HSE06 hybrid DFT predicts that amorphous AsSeS (atomic ratio As:Se:S = 40:10.2:49.8) (remark: a learned potential made the glass) has a calculated E<sub>g</sub> (without band tails) of 2.61 eV.